Simulation summary

Calculations on a single F atom adsorbed on clean ZrN(100) with r2SCAN+rVV10 (remark: not checked against measurements; the program warned about an electronic state) yield an adsorption energy referenced to the isolated gas-phase atom (negative if bound) of -6.180 eV.
Calculations on a single Al adatom on Mo(110) under 3% of biaxial tension with RPBE (remark: the same calculation in r2SCAN+rVV10 missed its lab check on metal adatoms) yield an adsorption energy referenced to the isolated gas-phase atom (negative if bound) of -3.620 eV.
Calculations on a single Co adatom on Pt-substituted Cu(111) (Pt in 1/4 of the top layer) with r2SCAN+rVV10 (remark: this method missed its lab check on metal adatoms; the added element's arrangement is assumed) yield an adsorption energy referenced to the isolated gas-phase atom (negative if bound) of -3.176 eV.
Calculations on a single Ag adatom on Ti(0001) under 3% of biaxial compression with RPBE (remark: the same calculation in r2SCAN+rVV10 missed its lab check on metal adatoms; the program warned about an electronic state; the clean slab's structure differs between functionals) yield an adsorption energy referenced to the isolated gas-phase atom (negative if bound) of -2.438 eV.
With RPBE, we obtain for an adsorbed Rh monomer on the clean (001) surface of beta-Mo2N (remark: the same calculation in r2SCAN+rVV10 missed its lab check on metal adatoms) an adsorption energy referenced to the isolated gas-phase atom (negative if bound) of -4.595 eV.
With RPBE, we obtain for a single W atom adsorbed on the Pt(111) surface at 1/4 ML C coverage (remark: the same calculation in r2SCAN+rVV10 missed its lab check on metal adatoms; the added element's arrangement is assumed) an adsorption energy referenced to the isolated gas-phase atom (negative if bound) of -5.669 eV.
Calculations on an isolated Cr adatom on single-layer WSe2 with GGA-PBEsol (remark: the same calculation in r2SCAN+rVV10 missed its lab check on metal adatoms; a closer site of lower spin may have been missed) yield an adsorption energy referenced to the isolated gas-phase atom (negative if bound) of -1.027 eV.
Calculations on a single Cu adatom on Ta(110) with Cr in a quarter of its top layer with GGA-PBEsol (remark: the same calculation in r2SCAN+rVV10 missed its lab check on metal adatoms; the added element's arrangement is assumed) yield an adsorption energy referenced to the isolated gas-phase atom (negative if bound) of -4.092 eV.